Simulation summary

Cd1 Cl1 O2 Sb1 [P21/m]; r²SCAN; hole mass (harmonic mean over directions): 1.187 m_e